| Compound | Space group | System | Theory | Remark | Result |
|---|---|---|---|---|---|
| 1T-PtS2 | - | Li substitutional on Pt, 1 in 9 | HLE17 | doubtful: the moment doesn't fit the electron count, so bands are partly filled on this k-mesh | total spin moment m_s of the cell 2.481 μB; maximum local spin moment 0.271 μB |
| MgCrGaS4 | Imma | neutral Cr vacancy, 28-atom cell | r2SCAN+rVV10 | doubtful: the run may have ended in a false, metastable or unconverged electronic or spin state | total spin moment m_s of the cell 10 μB; maximum local spin moment 2.855 μB |
| Ba2In2O5 (barium indium oxide) | C2/m, No. 12 | K substitutional on Ba, 25% K | WC | - | total spin moment m_s of the cell 1 μB; maximum local spin moment 0.458 μB |
| Hf3Zr2Se10 | - | V substituting for Zr in a sheet, 1 in 4 | r2SCAN+D3(BJ)-ATM | doubtful: the moment doesn't fit the electron count, so bands are partly filled on this k-mesh | total spin moment m_s of the cell 1.694 μB; maximum local spin moment 1.830 μB |
| ThTl2F6 (thorium thallium fluoride) | P-62m, No. 189 | neutral F-site vacancy (1-fold site), 27-atom cell | r²SCAN | - | total spin moment m_s of the cell 1 μB; maximum local spin moment 0.063 μB |
| In2GaAl5N8 | Cm | neutral N vacancy (site 3 of 8), 32-atom cell | r²SCAN | doubtful: the moment doesn't fit the electron count, so bands are partly filled on this k-mesh | total spin moment m_s of the cell 0.889 μB; maximum local spin moment 0.049 μB |
| 211 MAX phase Nb2AlC | - | Fe substitutional on Al, 12.5% Fe | mBEEF | doubtful | total spin moment m_s of the cell 3.271 μB |
| Ca2MnBr6 | - | neutral Br vacancy (next to 3 Ca) in a sheet, 27-atom cell | r2SCAN+rVV10 | - | total spin moment m_s of the cell 14 μB; maximum local spin moment 4.441 μB |
| Pt5NiP (platinum nickel phosphide) | P4/mmm, No. 123 | Fe substitutional on Ni, 1 in 4 | GGA-PBEsol | doubtful: the cells may be in different spin or electronic states, so their differences needn't come from the stated change | total spin moment m_s of the cell 5.603 μB |
| Ba2OsHO6 | Cm | neutral O vacancy (site 5 of 5), 30-atom cell | GGA-PBEsol | not the ground state; doubtful: the cell isn't fully relaxed | total spin moment m_s of the cell 4.994 μB; maximum local spin moment 0.774 μB |
| MgInAlTe4 | I-4 | Ti substituting for In, 1 in 5 | r²SCAN | - | total spin moment m_s of the cell 1.012 μB; maximum local spin moment 0.931 μB |
| orthorhombic SrSnO3 | Pnma, No. 62 | In substitutional on Sn, 25% In | SOGGA | doubtful: the moment doesn't fit the electron count, so bands are partly filled on this k-mesh | total spin moment m_s of the cell 0.789 μB; maximum local spin moment 0.079 μB |
| NaCl-type MgSe | - | Mo substitutional on Mg, 1 in 27 | r²SCAN | doubtful: the moment doesn't fit the electron count, so bands are partly filled on this k-mesh | total spin moment m_s of the cell 3.494 μB; maximum local spin moment 2.678 μB |
| Lu2Ti2O7 (lutetium titanium oxide) | C2/m, No. 12 | Hf substitutional on Lu, 1 in 6 | AM05 | - | total spin moment m_s of the cell 1 μB; maximum local spin moment 0.331 μB |
| Ba3ZrTi2O9 (barium zirconium titanium oxide) | P-3m1, No. 164 | neutral antisite Zr on the Ba sublattice (site 2 of 2), 30-atom cell | DFT-LDA | doubtful: the moment doesn't fit the electron count, so bands are partly filled on this k-mesh | total spin moment m_s of the cell 0.632 μB; maximum local spin moment 0.199 μB |
| Cd5Hg3Te8 (cadmium mercury telluride) | Fmm2, No. 42 | Ga substitutional on Hg (site 1 of 2), 1 in 6 | r²SCAN | doubtful | total spin moment m_s of the cell 0.249 μB; maximum local spin moment 0.058 μB |
| NbAs2 (niobium arsenide) | C2/m, No. 12 | Fe substitutional on As (8-fold site), 1 in 24 | r2SCAN+rVV10 | - | total spin moment m_s of the cell 1 μB; maximum local spin moment 2.832 μB |
| 2H-MoSe2 | P63/mmc, No. 194 | vanadium substitutional on Mo, 25% V | mBEEF | - | total spin moment m_s of the cell 1 μB; maximum local spin moment 1.274 μB |
| Ni2GeO4 | Fd-3m | Au substituting for Ni, 1 in 8 | GGA-PBEsol | doubtful: the moment doesn't fit the electron count, so bands are partly filled on this k-mesh | total spin moment m_s of the cell 14.38 μB; maximum local spin moment 1.565 μB |
| pyrite-type GeN2 | - | Ta substitutional on Ge, 1 in 8 | vdW-DF-cx | - | total spin moment m_s of the cell 1 μB; maximum local spin moment 0.629 μB |
| Ca5VO6 | C2/m | S substituting for O (site 1 of 2), 1 in 24 | r²SCAN | not the ground state | total spin moment m_s of the cell 12 μB; maximum local spin moment 2.420 μB |
| LiCd2GaS4 (lithium cadmium gallium sulfide) | I-42m, No. 121 | Bi substitutional on Cd, 1 in 8 | r²SCAN | - | total spin moment m_s of the cell 0.925 μB; maximum local spin moment 0.273 μB |
| B4PAs2Sb | Pmm2, No. 25 | neutral P-site vacancy, 32-atom cell | HSE | doubtful | total spin moment m_s of the cell 0.000 μB; maximum local spin moment 0.000 μB |
| Cd5Zn5S8Te2 | P1 | Sb substituting for Cd (site 5 of 5), 1 in 10 | DFT-LDA | doubtful: the moment doesn't fit the electron count, so bands are partly filled on this k-mesh | total spin moment m_s of the cell 0.889 μB; maximum local spin moment 0.502 μB |